DFT results

Within HSE06 hybrid DFT, Al$_2$Ga$_6$P$_4$SbAs$_3$ (Cm) is found to have a computed electronic band gap of 1.30 eV.
Within SOGGA, a neutral Vac$_\text{Pt}$ center (site 2 of 4) in Cu$_2$AuPt$_9$ (P4/mmm) (48-atom cell) is found to have a density of states within about 0.4 eV of the Fermi energy of 0.983 states/eV per atom.